DFT results

When the Pd_V defect in L12 VCo₃ (on 1 of 8 sublattice sites) is calculated with MACE-MPA-0 (machine-learned potential), the substitution energy is 1.9 eV.